Relaxed structures from a DFT study of the etch step *Ga + *AsH2 + HF(g) → *Ga-F + AsH3(g) (HF turning AsH2 into AsH3; once the site has reacted with 2 HF) on bare GaAs(110)

They can include metastable forms, forms that only their symmetry keeps from distorting, and reference structures, such as a clean host or a free molecule. Many lattices were held, and may come from another functional. Learned potentials proposed many of the starting structures, and made any amorphous part.

A slab (30 As, 2 F, 30 Ga and 2 H atoms), relaxed in r2SCAN+rVV10 with the first 24 atoms held:
64
Lattice="11.9803 0 0 0 11.2952 0 0 0 25" pbc="T T F"
As 1.997 1.584 6
As 5.99 1.583 6.001
As 9.984 1.584 6
As 1.997 7.231 6
As 5.99 7.231 6
As 9.984 7.231 6
Ga 0 0.397 6.671
Ga 3.993 0.396 6.671
Ga 7.987 0.396 6.671
Ga 0 6.044 6.671
Ga 3.993 6.044 6.671
Ga 7.987 6.044 6.671
Ga 1.996 2.787 8.159
Ga 5.99 2.787 8.159
Ga 9.984 2.787 8.159
As 0 4.211 8.239
As 3.993 4.21 8.239
As 7.987 4.21 8.239
Ga 1.997 8.434 8.158
Ga 5.99 8.434 8.159
Ga 9.984 8.434 8.158
As 0 9.858 8.238
As 3.993 9.858 8.238
As 7.987 9.858 8.238
Ga 3.963 0.003 10.23
As 1.98 1.431 10.232
As 5.997 1.383 10.182
As 9.982 1.433 10.223
Ga 7.997 5.673 10.225
Ga 11.978 5.657 10.233
As 2.01 7.061 10.226
Ga 11.968 11.285 10.243
Ga 4.02 5.615 10.272
As 5.99 7.096 10.258
As 9.987 7.113 10.251
Ga 8.008 11.265 10.257
Ga 6.109 2.832 12.121
As 0.03 4.23 12.219
As 8.062 4.249 12.23
As 3.989 9.849 12.188
Ga 1.992 2.753 12.313
Ga 10.031 2.785 12.288
As 4.031 4.135 12.295
Ga 1.979 8.423 12.284
Ga 9.937 8.488 12.334
As 11.963 9.882 12.26
As 7.957 9.951 12.301
Ga 6.021 8.45 12.356
F 6.444 1.526 13.502
Ga 11.869 0.448 13.823
Ga 4.012 6.033 13.805
Ga 0.001 6.064 13.795
Ga 8 6.077 13.816
Ga 3.464 11.218 14.08
Ga 7.97 0.247 14.202
As 1.89 1.642 14.516
As 9.932 1.697 14.453
As 2.013 7.239 14.455
As 5.99 7.226 14.502
As 9.995 7.26 14.486
F 4.36 10.628 15.49
H 6.799 9.548 16.007
As 7.191 10.957 16.41
H 8.639 10.533 16.669

A slab (30 As, 3 F, 30 Ga and 3 H atoms), relaxed in r2SCAN+rVV10 with the first 24 atoms held:
66
Lattice="11.9803 0 0 0 11.2952 0 0 0 25" pbc="T T F"
As 1.997 1.584 6
As 5.99 1.583 6.001
As 9.984 1.584 6
As 1.997 7.231 6
As 5.99 7.231 6
As 9.984 7.231 6
Ga 0 0.397 6.671
Ga 3.993 0.396 6.671
Ga 7.987 0.396 6.671
Ga 0 6.044 6.671
Ga 3.993 6.044 6.671
Ga 7.987 6.044 6.671
Ga 1.996 2.787 8.159
Ga 5.99 2.787 8.159
Ga 9.984 2.787 8.159
As 0 4.211 8.239
As 3.993 4.21 8.239
As 7.987 4.21 8.239
Ga 1.997 8.434 8.158
Ga 5.99 8.434 8.159
Ga 9.984 8.434 8.158
As 0 9.858 8.238
As 3.993 9.858 8.238
As 7.987 9.858 8.238
As 1.986 1.422 10.226
As 5.991 1.379 10.179
As 9.987 1.425 10.217
Ga 0.005 5.665 10.225
Ga 7.985 5.682 10.22
As 2.013 7.083 10.25
As 9.988 7.1 10.234
Ga 8.007 11.277 10.234
Ga 11.976 11.276 10.25
Ga 4.005 5.605 10.279
As 5.97 7.098 10.259
Ga 3.963 11.278 10.263
Ga 6.116 2.831 12.112
As 0.024 4.214 12.188
As 8.057 4.257 12.221
As 7.966 9.893 12.229
Ga 1.981 2.735 12.307
Ga 10.021 2.79 12.264
As 4.028 4.117 12.307
Ga 2.019 8.444 12.328
Ga 9.957 8.453 12.312
As 3.993 9.936 12.302
As 11.963 9.871 12.268
Ga 5.974 8.46 12.35
F 6.568 1.5 13.457
Ga 11.816 0.445 13.811
Ga 0.004 6.032 13.768
Ga 3.982 6.023 13.81
Ga 7.987 6.081 13.81
Ga 8.057 0.217 14.04
Ga 3.295 11.173 14.301
As 9.895 1.705 14.443
As 1.764 1.683 14.507
As 1.986 7.212 14.477
As 5.972 7.221 14.489
As 9.997 7.239 14.468
F 4.676 0.958 15.453
F 3.346 9.923 15.57
H 5.346 0.367 15.9
H 7.506 9.316 16.18
As 7.105 10.762 16.154
H 8.19 11.289 17.056

A slab (30 As, 3 F, 30 Ga and 3 H atoms), relaxed in r2SCAN+rVV10 with the first 24 atoms held:
66
Lattice="11.9803 0 0 0 11.2952 0 0 0 25" pbc="T T F"
As 1.997 1.584 6
As 5.99 1.583 6.001
As 9.984 1.584 6
As 1.997 7.231 6
As 5.99 7.231 6
As 9.984 7.231 6
Ga 0 0.397 6.671
Ga 3.993 0.396 6.671
Ga 7.987 0.396 6.671
Ga 0 6.044 6.671
Ga 3.993 6.044 6.671
Ga 7.987 6.044 6.671
Ga 1.996 2.787 8.159
Ga 5.99 2.787 8.159
Ga 9.984 2.787 8.159
As 0 4.211 8.239
As 3.993 4.21 8.239
As 7.987 4.21 8.239
Ga 1.997 8.434 8.158
Ga 5.99 8.434 8.159
Ga 9.984 8.434 8.158
As 0 9.858 8.238
As 3.993 9.858 8.238
As 7.987 9.858 8.238
As 1.989 1.428 10.235
As 5.98 1.379 10.162
As 9.989 1.431 10.235
Ga 0.012 5.648 10.239
Ga 8 5.695 10.21
As 10.002 7.1 10.231
Ga 8.006 11.289 10.221
Ga 3.991 5.611 10.275
As 2.007 7.088 10.258
As 5.97 7.089 10.251
Ga 0 11.28 10.252
Ga 3.956 11.264 10.272
Ga 6.107 2.895 12.037
As 0.029 4.198 12.219
As 8.069 4.277 12.21
As 7.953 9.853 12.189
Ga 1.99 2.708 12.347
Ga 10.015 2.783 12.306
As 4.013 4.133 12.306
Ga 9.972 8.447 12.309
Ga 2.03 8.466 12.337
Ga 5.923 8.461 12.325
As 11.966 9.87 12.267
As 3.979 9.961 12.325
F 6.711 1.556 13.321
Ga 11.869 0.414 13.844
Ga 0.016 6.035 13.783
Ga 3.982 6.031 13.819
Ga 7.991 6.091 13.802
Ga 8.051 0.269 13.879
Ga 3.529 11.271 14.396
As 1.805 1.646 14.54
As 9.907 1.646 14.498
As 1.992 7.226 14.488
As 5.98 7.231 14.475
As 10 7.244 14.469
F 4.984 0.866 15.041
F 3.5 9.911 15.586
H 5.653 9.939 16.044
As 6.94 10.699 15.981
H 7.894 9.765 16.688
H 6.769 0.446 17.039

A slab (30 As, 3 F, 30 Ga and 3 H atoms), relaxed in r2SCAN+rVV10 with the first 24 atoms held:
66
Lattice="11.9803 0 0 0 11.2952 0 0 0 25" pbc="T T F"
As 1.997 1.584 6
As 5.99 1.583 6.001
As 9.984 1.584 6
As 1.997 7.231 6
As 5.99 7.231 6
As 9.984 7.231 6
Ga 0 0.397 6.671
Ga 3.993 0.396 6.671
Ga 7.987 0.396 6.671
Ga 0 6.044 6.671
Ga 3.993 6.044 6.671
Ga 7.987 6.044 6.671
Ga 1.996 2.787 8.159
Ga 5.99 2.787 8.159
Ga 9.984 2.787 8.159
As 0 4.211 8.239
As 3.993 4.21 8.239
As 7.987 4.21 8.239
Ga 1.997 8.434 8.158
Ga 5.99 8.434 8.159
Ga 9.984 8.434 8.158
As 0 9.858 8.238
As 3.993 9.858 8.238
As 7.987 9.858 8.238
Ga 3.97 -0.001 10.245
As 1.982 1.428 10.234
As 6 1.386 10.183
As 9.983 1.43 10.222
Ga 0.002 5.667 10.225
Ga 7.986 5.676 10.223
As 2.014 7.079 10.24
As 9.985 7.101 10.235
Ga 11.97 11.281 10.245
Ga 4.011 5.612 10.271
As 5.977 7.102 10.26
Ga 8.007 11.264 10.251
Ga 6.115 2.84 12.125
As 0.006 4.24 12.208
As 8.062 4.255 12.226
Ga 1.968 2.783 12.296
Ga 10.019 2.775 12.29
As 4.029 4.131 12.279
Ga 1.991 8.431 12.316
Ga 9.952 8.456 12.314
As 4.006 9.865 12.254
As 7.989 9.927 12.275
As 11.963 9.871 12.26
Ga 6.047 8.445 12.366
F 6.547 1.464 13.412
Ga 11.814 0.441 13.804
Ga 4.034 5.996 13.817
Ga 0.006 6.058 13.8
Ga 8.003 6.067 13.824
Ga 3.499 0.153 13.983
Ga 7.985 0.207 14.178
As 1.783 1.682 14.505
As 9.897 1.69 14.461
As 2.029 7.211 14.465
As 5.998 7.22 14.508
As 9.999 7.257 14.483
F 4.771 0.473 15.241
F 5.113 3.017 15.278
H 5.059 2.072 15.352
As 7.2 10.544 16.266
H 8.679 10.402 16.64
H 7.167 0.651 16.863

A slab (30 As, 3 F, 30 Ga and 3 H atoms), relaxed in r2SCAN+rVV10 with the first 24 atoms held:
66
Lattice="11.9803 0 0 0 11.2952 0 0 0 25" pbc="T T F"
As 1.997 1.584 6
As 5.99 1.583 6.001
As 9.984 1.584 6
As 1.997 7.231 6
As 5.99 7.231 6
As 9.984 7.231 6
Ga 0 0.397 6.671
Ga 3.993 0.396 6.671
Ga 7.987 0.396 6.671
Ga 0 6.044 6.671
Ga 3.993 6.044 6.671
Ga 7.987 6.044 6.671
Ga 1.996 2.787 8.159
Ga 5.99 2.787 8.159
Ga 9.984 2.787 8.159
As 0 4.211 8.239
As 3.993 4.21 8.239
As 7.987 4.21 8.239
Ga 1.997 8.434 8.158
Ga 5.99 8.434 8.159
Ga 9.984 8.434 8.158
As 0 9.858 8.238
As 3.993 9.858 8.238
As 7.987 9.858 8.238
Ga 3.961 0.002 10.231
As 1.979 1.433 10.234
As 5.994 1.385 10.176
As 9.981 1.429 10.22
Ga 0.003 5.66 10.231
Ga 7.991 5.675 10.224
As 2.013 7.068 10.233
As 9.987 7.104 10.243
Ga 11.969 11.281 10.246
Ga 4.016 5.609 10.277
As 5.982 7.097 10.259
Ga 8.005 11.265 10.257
Ga 6.108 2.838 12.114
As 0.027 4.229 12.214
As 8.06 4.251 12.228
As 3.989 9.874 12.207
Ga 1.987 2.754 12.319
Ga 10.027 2.784 12.279
As 4.03 4.133 12.305
Ga 1.988 8.428 12.297
Ga 9.946 8.466 12.325
As 7.964 9.922 12.287
As 11.961 9.871 12.258
Ga 6.004 8.45 12.357
F 6.508 1.477 13.423
Ga 11.863 0.44 13.808
Ga 4.013 6.025 13.823
Ga 7.993 6.072 13.818
Ga 11.978 6.053 13.798
Ga 7.998 0.237 14.146
Ga 3.46 11.259 14.101
As 9.931 1.69 14.445
As 1.852 1.651 14.524
As 2.01 7.232 14.463
As 5.99 7.233 14.506
As 9.992 7.253 14.485
F 4.333 10.595 15.498
F 4.886 2.191 15.642
H 5.408 1.52 16.047
H 6.823 9.661 16.228
As 7.074 11.143 16.352
H 8.475 10.996 16.92

A slab (30 As, 3 F, 30 Ga and 3 H atoms), relaxed in r2SCAN+rVV10 with the first 24 atoms held:
66
Lattice="11.9803 0 0 0 11.2952 0 0 0 25" pbc="T T F"
As 1.997 1.584 6
As 5.99 1.583 6.001
As 9.984 1.584 6
As 1.997 7.231 6
As 5.99 7.231 6
As 9.984 7.231 6
Ga 0 0.397 6.671
Ga 3.993 0.396 6.671
Ga 7.987 0.396 6.671
Ga 0 6.044 6.671
Ga 3.993 6.044 6.671
Ga 7.987 6.044 6.671
Ga 1.996 2.787 8.159
Ga 5.99 2.787 8.159
Ga 9.984 2.787 8.159
As 0 4.211 8.239
As 3.993 4.21 8.239
As 7.987 4.21 8.239
Ga 1.997 8.434 8.158
Ga 5.99 8.434 8.159
Ga 9.984 8.434 8.158
As 0 9.858 8.238
As 3.993 9.858 8.238
As 7.987 9.858 8.238
As 1.975 1.425 10.232
As 5.992 1.373 10.198
As 9.984 1.425 10.218
Ga 8.002 5.695 10.203
Ga 11.978 5.657 10.233
As 2.006 7.064 10.224
Ga 3.956 11.292 10.232
Ga 4.018 5.625 10.268
As 5.99 7.106 10.259
As 9.992 7.121 10.251
Ga 8.011 11.263 10.262
Ga 11.964 11.271 10.252
Ga 6.095 2.876 12.095
As 0.024 4.224 12.216
As 8.065 4.257 12.168
As 3.981 9.838 12.187
Ga 1.992 2.758 12.305
Ga 10.023 2.78 12.274
As 4.017 4.158 12.29
Ga 1.969 8.414 12.288
As 7.953 9.948 12.311
As 11.949 9.862 12.27
Ga 6.012 8.444 12.373
Ga 9.92 8.451 12.367
F 6.477 1.748 13.644
Ga 11.899 0.44 13.815
Ga 3.997 6.043 13.822
Ga 11.955 6.046 13.806
Ga 7.945 5.966 13.873
Ga 3.485 11.225 14.073
Ga 8.084 0.184 14.246
As 1.909 1.643 14.512
As 9.976 1.707 14.456
As 1.987 7.233 14.459
As 5.979 7.221 14.509
As 9.949 7.201 14.507
H 6.811 2.937 14.795
F 6.993 3.733 15.274
F 4.46 10.701 15.456
H 6.856 9.559 16.071
As 7.233 10.98 16.443
H 8.679 10.575 16.747

A slab (30 As, 3 F, 30 Ga and 3 H atoms), relaxed in r2SCAN+rVV10 with the first 24 atoms held:
66
Lattice="11.9803 0 0 0 11.2952 0 0 0 25" pbc="T T F"
As 1.997 1.584 6
As 5.99 1.583 6.001
As 9.984 1.584 6
As 1.997 7.231 6
As 5.99 7.231 6
As 9.984 7.231 6
Ga 0 0.397 6.671
Ga 3.993 0.396 6.671
Ga 7.987 0.396 6.671
Ga 0 6.044 6.671
Ga 3.993 6.044 6.671
Ga 7.987 6.044 6.671
Ga 1.996 2.787 8.159
Ga 5.99 2.787 8.159
Ga 9.984 2.787 8.159
As 0 4.211 8.239
As 3.993 4.21 8.239
As 7.987 4.21 8.239
Ga 1.997 8.434 8.158
Ga 5.99 8.434 8.159
Ga 9.984 8.434 8.158
As 0 9.858 8.238
As 3.993 9.858 8.238
As 7.987 9.858 8.238
Ga 3.962 0.005 10.23
As 1.98 1.434 10.234
As 5.996 1.385 10.176
As 9.982 1.433 10.223
Ga 0.003 5.66 10.231
Ga 7.994 5.674 10.225
As 2.015 7.067 10.232
As 9.988 7.106 10.244
Ga 11.97 11.284 10.243
Ga 4.018 5.609 10.277
As 5.985 7.097 10.259
Ga 8.007 11.267 10.256
Ga 6.108 2.836 12.114
As 0.029 4.234 12.217
As 8.059 4.252 12.23
As 3.992 9.874 12.204
Ga 1.987 2.757 12.318
Ga 10.028 2.789 12.284
As 4.031 4.135 12.304
Ga 1.991 8.43 12.294
Ga 9.946 8.47 12.326
As 7.965 9.928 12.287
As 11.962 9.871 12.254
Ga 6.01 8.452 12.356
F 6.5 1.477 13.426
Ga 11.862 0.441 13.804
Ga 4.018 6.03 13.817
Ga 0.007 6.06 13.801
Ga 7.998 6.074 13.821
Ga 3.456 11.268 14.088
Ga 7.99 0.241 14.153
As 9.929 1.69 14.446
As 1.848 1.654 14.52
As 2.017 7.239 14.462
As 5.994 7.234 14.504
As 9.996 7.255 14.486
F 4.355 10.656 15.495
F 4.899 2.196 15.639
H 5.339 1.47 16.041
H 6.834 9.613 16.169
As 7.096 11.088 16.36
H 8.511 10.898 16.879

A slab (29 As, 3 F and 30 Ga atoms), relaxed in r2SCAN+rVV10 with the first 24 atoms held:
62
Lattice="11.9803 0 0 0 11.2952 0 0 0 25" pbc="T T F"
As 1.997 1.584 6
As 5.99 1.583 6.001
As 9.984 1.584 6
As 1.997 7.231 6
As 5.99 7.231 6
As 9.984 7.231 6
Ga 0 0.397 6.671
Ga 3.993 0.396 6.671
Ga 7.987 0.396 6.671
Ga 0 6.044 6.671
Ga 3.993 6.044 6.671
Ga 7.987 6.044 6.671
Ga 1.996 2.787 8.159
Ga 5.99 2.787 8.159
Ga 9.984 2.787 8.159
As 0 4.211 8.239
As 3.993 4.21 8.239
As 7.987 4.21 8.239
Ga 1.997 8.434 8.158
Ga 5.99 8.434 8.159
Ga 9.984 8.434 8.158
As 0 9.858 8.238
As 3.993 9.858 8.238
As 7.987 9.858 8.238
Ga 0.012 0.006 10.242
Ga 8.009 0.004 10.214
As 5.991 1.386 10.175
Ga 0 5.634 10.239
Ga 7.98 5.645 10.248
Ga 3.98 5.661 10.238
As 1.977 7.08 10.224
As 5.988 7.094 10.247
As 9.986 7.071 10.228
Ga 3.968 11.279 10.245
As 9.994 1.45 10.259
As 2.002 1.452 10.262
Ga 5.972 2.767 12.175
As 0.034 4.221 12.248
As 3.99 4.254 12.244
As 7.963 9.81 12.177
As 3.943 9.857 12.221
As 11.972 9.866 12.24
Ga 10.008 2.837 12.333
As 7.977 4.223 12.258
Ga 1.982 8.418 12.299
Ga 9.989 8.413 12.301
Ga 2.025 2.763 12.388
Ga 5.91 8.426 12.35
F 4.72 1.595 13.144
F 7.092 1.587 13.446
Ga 8.432 0.307 13.653
Ga 0.06 0.377 13.845
Ga 3.98 6.082 13.813
Ga 7.959 6.076 13.805
Ga 11.973 6.065 13.809
Ga 3.803 0.165 14.038
As 1.979 7.264 14.488
As 5.976 7.263 14.516
As 9.97 7.251 14.478
As 1.952 1.597 14.582
As 10.12 1.646 14.551
F 5.022 11.019 15.259

A slab (29 As, 3 F and 30 Ga atoms), relaxed in r2SCAN+rVV10 with the first 24 atoms held:
62
Lattice="11.9803 0 0 0 11.2952 0 0 0 25" pbc="T T F"
As 1.997 1.584 6
As 5.99 1.583 6.001
As 9.984 1.584 6
As 1.997 7.231 6
As 5.99 7.231 6
As 9.984 7.231 6
Ga 0 0.397 6.671
Ga 3.993 0.396 6.671
Ga 7.987 0.396 6.671
Ga 0 6.044 6.671
Ga 3.993 6.044 6.671
Ga 7.987 6.044 6.671
Ga 1.996 2.787 8.159
Ga 5.99 2.787 8.159
Ga 9.984 2.787 8.159
As 0 4.211 8.239
As 3.993 4.21 8.238
As 7.987 4.21 8.238
Ga 1.997 8.434 8.158
Ga 5.99 8.434 8.159
Ga 9.984 8.434 8.158
As 0 9.858 8.238
As 3.994 9.858 8.238
As 7.987 9.858 8.238
Ga 3.96 0 10.238
As 1.98 1.429 10.231
As 5.992 1.386 10.176
As 9.98 1.438 10.234
Ga 11.977 5.644 10.241
Ga 7.996 5.681 10.221
As 2.001 7.064 10.232
As 9.993 7.104 10.241
Ga 8.009 11.273 10.236
Ga 11.966 11.284 10.249
Ga 4.009 5.616 10.271
As 5.981 7.095 10.257
Ga 6.092 2.869 12.088
As 0.024 4.207 12.229
As 8.052 4.267 12.231
As 3.992 9.868 12.211
As 7.958 9.906 12.237
Ga 1.994 2.735 12.32
Ga 10.007 2.788 12.309
As 4.016 4.15 12.304
Ga 1.988 8.422 12.296
Ga 9.952 8.466 12.323
As 11.96 9.881 12.267
Ga 5.998 8.441 12.361
F 6.482 1.557 13.455
Ga 11.843 0.437 13.845
Ga 0.003 6.051 13.79
Ga 4.018 6.056 13.817
Ga 7.982 6.094 13.823
Ga 7.969 0.3 13.998
Ga 3.33 11.084 14.173
As 1.87 1.636 14.523
As 9.892 1.683 14.497
As 2.001 7.236 14.465
As 5.989 7.263 14.524
As 9.996 7.254 14.478
F 7.041 10.97 15.367
F 3.709 10.131 15.605

A slab (29 As, 3 F and 30 Ga atoms), relaxed in r2SCAN+rVV10 with the first 24 atoms held:
62
Lattice="11.9803 0 0 0 11.2952 0 0 0 25" pbc="T T F"
As 1.997 1.584 6
As 5.99 1.583 6.001
As 9.984 1.584 6
As 1.997 7.231 6
As 5.99 7.231 6
As 9.984 7.231 6
Ga 0 0.397 6.671
Ga 3.993 0.396 6.671
Ga 7.987 0.396 6.671
Ga 0 6.044 6.671
Ga 3.993 6.044 6.671
Ga 7.987 6.044 6.671
Ga 1.996 2.787 8.159
Ga 5.99 2.787 8.159
Ga 9.984 2.787 8.159
As 0 4.211 8.239
As 3.993 4.21 8.239
As 7.987 4.21 8.239
Ga 1.997 8.434 8.158
Ga 5.99 8.434 8.159
Ga 9.984 8.434 8.158
As 0 9.858 8.238
As 3.993 9.858 8.238
As 7.987 9.858 8.238
Ga 3.962 0.001 10.238
As 1.982 1.43 10.232
As 5.993 1.387 10.177
As 9.982 1.438 10.233
Ga 11.978 5.646 10.24
Ga 7.999 5.677 10.223
As 2.003 7.065 10.232
As 9.993 7.106 10.243
Ga 8.009 11.274 10.238
Ga 11.968 11.286 10.248
Ga 4.011 5.616 10.272
As 5.984 7.094 10.257
Ga 6.092 2.867 12.093
As 0.027 4.21 12.228
As 8.055 4.264 12.232
As 3.994 9.867 12.208
As 7.959 9.909 12.241
Ga 1.997 2.738 12.321
Ga 10.013 2.788 12.307
As 4.019 4.154 12.308
Ga 1.989 8.422 12.297
Ga 9.953 8.469 12.325
As 11.964 9.883 12.267
Ga 5.999 8.441 12.359
F 6.488 1.553 13.458
Ga 11.853 0.437 13.849
Ga 0.002 6.053 13.792
Ga 4.018 6.063 13.821
Ga 7.981 6.095 13.82
Ga 7.983 0.301 14.005
Ga 3.338 11.084 14.171
As 1.88 1.637 14.525
As 9.905 1.688 14.496
As 1.999 7.24 14.468
As 5.991 7.266 14.525
As 9.995 7.255 14.479
F 7.079 10.984 15.397
F 3.71 10.123 15.6

A slab (29 As, 3 F and 30 Ga atoms), relaxed in r2SCAN+rVV10 with the first 24 atoms held:
62
Lattice="11.9803 0 0 0 11.2952 0 0 0 25" pbc="T T F"
As 1.997 1.584 6
As 5.99 1.583 6.001
As 9.984 1.584 6
As 1.997 7.231 6
As 5.99 7.231 6
As 9.984 7.231 6
Ga 0 0.397 6.671
Ga 3.993 0.396 6.671
Ga 7.987 0.396 6.671
Ga 0 6.044 6.671
Ga 3.993 6.044 6.671
Ga 7.987 6.044 6.671
Ga 1.996 2.787 8.159
Ga 5.99 2.787 8.159
Ga 9.984 2.787 8.159
As 0 4.211 8.239
As 3.993 4.21 8.239
As 7.987 4.21 8.239
Ga 1.997 8.434 8.158
Ga 5.99 8.434 8.159
Ga 9.984 8.434 8.158
As 0 9.858 8.238
As 3.993 9.858 8.238
As 7.987 9.858 8.238
As 1.987 1.43 10.231
As 5.972 1.375 10.168
As 9.986 1.43 10.241
Ga 0.007 5.642 10.242
Ga 8.013 5.711 10.199
As 1.996 7.077 10.249
As 5.982 7.094 10.248
As 10.009 7.12 10.243
Ga 8 11.289 10.222
Ga 3.994 5.627 10.264
Ga 0.001 11.277 10.26
Ga 3.944 11.258 10.269
Ga 6.108 2.949 11.995
As 0.052 4.188 12.223
As 8.079 4.306 12.2
As 7.915 9.841 12.212
Ga 2.026 2.702 12.347
Ga 10.026 2.809 12.297
As 4.018 4.162 12.289
Ga 2 8.425 12.338
Ga 5.874 8.439 12.343
Ga 9.976 8.46 12.344
As 3.938 9.906 12.28
As 11.975 9.882 12.289
F 6.737 1.668 13.354
Ga 8.15 0.422 13.669
Ga 0.006 6.02 13.794
Ga 3.979 6.039 13.833
Ga 7.963 6.109 13.812
Ga 0.019 0.425 13.89
Ga 3.651 11.14 14.403
As 1.99 1.638 14.538
As 9.981 1.675 14.521
As 1.975 7.21 14.5
As 9.992 7.232 14.483
As 5.961 7.256 14.507
F 5.361 0.143 14.916
F 3.042 9.879 15.52
